Calculated properties

Formula  Symmetry  Functional  Smallest principal plasma frequency [eV]  Maximum directional plasma frequency ω_p,max [eV]  rms Fermi velocity [10⁵ m/s]  Bulk resistivity times mean free path, ρ_0λ [10⁻¹⁶ Ω m²]  ρ_0λ along the optimal transport axis [10⁻¹⁶ Ω m²]  ρλ along the worst axis [10⁻¹⁶ Ω m²]
Ti7Ru4Cu4  I4/mmm, tetragonal  DFT-PBE  0.97  3.47  3.30  21.0  14.6  166.2
Ca3Rh4Ge4  I-43m, cubic  DFT-r2SCAN  2.60  2.60  3.52  27.7  27.7  27.7
CsPd5PbS2  P4/mmm, tetragonal  DFT-PBEsol  0.78  3.34  3.16  23.2  15.9  312.2
CaIr3B4  P63/m, hexagonal  DFT-PBEsol  1.28  3.75  2.88  27.7  11.9  81.9
ThPd2  I4/mmm, tetragonal  DFT-PBE  3.25  4.90  6.23  16.1  13.1  28.8
YNi2Si2  I4/mmm  DFT-r2SCAN  4.62  5.86  4.88  10.4  8.5  11.7
CaPdZn  Pnma, orthorhombic  DFT-r2SCAN  4.49  5.32  7.06  15.6  12.6  18.2
KCu4As2  R-3m, rhombohedral  DFT-PBEsol  0.53  4.96  6.08  20.0  13.4  769.8